Experimentally, Ag2ZnSiS4 (monoclinic, Pc) has a band gap of 3.28 eV (direct).
Task: estimate the SCAN result for Ag2ZnSiS4 (Pmn21).
Answer: computed band gap 1.79 eV

Q: What does DFT (PBEsol) give for NiV$_2$Te$_4$ (C2/m, monoclinic)?
A: The computed band gap is 0.00 eV.

Task: estimate the HSE06 hybrid DFT result for Zr3CuGa5 (P-62m).
Answer: computed band gap 0.00 eV

Q: What does HSE06 hybrid DFT give for Mg$_3$Zr$_2$ (R$\bar{3}$m, rhombohedral) (+3% biaxial strain parallel to (0001))?
A: The computed band gap is 0.00 eV.

Q: What does DFT (PBEsol) give for Ag$_2$TiSeTe$_2$ (Cmc2$_1$, orthorhombic) (remark: doubtful: the gap is so narrow that the bands may be crossed or inverted)?
A: The computed band gap is 0.13 eV.

Q: What does SCAN0 give for MgSb$_4$O$_8$ (P$\bar{1}$, triclinic)?
A: The computed band gap is 3.51 eV.

Q: What does r2SCAN+SOC give for HfTaWMo (Cmm2, orthorhombic) (cell parameters taken from TiTaWMo)?
A: The computed band gap is 0.00 eV.

Task: estimate the HSE06 hybrid DFT result for Ge3Si4 (R3m).
Answer: computed band gap 0.95 eV

Task: estimate the optB88-vdW result for Cs3TaS2Se2 (Fmm2) (-2% biaxial strain in the (001) plane).
Answer: computed band gap 2.53 eV

Q: What does HSE06 hybrid DFT give for ordered Ge$_{0.25}$Si$_{0.75}$ (P$\bar{4}$m2, tetragonal) ([100]–[001] shear strain: +4.5%)?
A: The computed band gap is 0.66 eV.

Task: estimate the HSE06 hybrid DFT result for SrY$_2$F$_8$ (C2/m, monoclinic) (under uniaxial strain of -1.5% in the [001] direction).
Answer: computed band gap 9.41 eV

Q: What does HSE03 give for KNa$_2$P (Pmmn, orthorhombic)?
A: The computed band gap is 0.72 eV.

Q: What does MS0 give for NaRhF6 (R-3, rhombohedral) (-1.6% (0001) biaxial strain)?
A: The computed band gap is 0.00 eV.

Task: estimate the HSE06 hybrid DFT result for Pd$_2$Ag$_2$Zn (I4/mmm, tetragonal).
Answer: computed band gap 0.00 eV

Task: estimate the HISS result for ScHgGaAl (Pmmm, orthorhombic).
Answer: computed band gap 0.00 eV

Q: What does SCAN give for Ru3Zn (P4/mmm) (on the lattice of Co3Zn)?
A: The computed band gap is 0.00 eV.

Task: estimate the r2SCAN meta-GGA result for BaAg$_2$Te$_2$ (P$\bar{3}$m1, trigonal).
Answer: computed band gap 1.40 eV

Task: estimate the SOGGA result for ordered In$_{0.75}$Al$_{0.25}$As$_{0.75}$Sb$_{0.25}$ (Pm, monoclinic).
Answer: computed band gap 0.00 eV

Task: estimate the HSE06 hybrid DFT result for PtRhCu$_6$ (P4/mmm, tetragonal).
Answer: computed band gap 0.00 eV

Task: estimate the rVV10 result for NiNbTe (P3m1, trigonal).
Answer: computed band gap 0.00 eV

In the lab, TaSiGe (phase not stated) shows a band gap of 0 eV (metallic, no gap).
Q: What does HSE06 hybrid DFT give for TaSiGe (P3$_2$12, trigonal)?
A: The computed band gap is 0.00 eV.

Task: estimate the HSE06 hybrid DFT result for BeHgCdTe3 (Imm2).
Answer: computed band gap 1.39 eV

Task: estimate the DFT (PBEsol) result for ordered Ta$_{1.5}$Nb$_{0.5}$W$_3$Ni (Immm, orthorhombic) (cell parameters taken from Ta$_3$W$_6$NbMo$_2$).
Answer: computed band gap 0.00 eV

Task: estimate the HSE06 hybrid DFT result for InNbO$_4$ (C2/m, monoclinic).
Answer: computed band gap 5.06 eV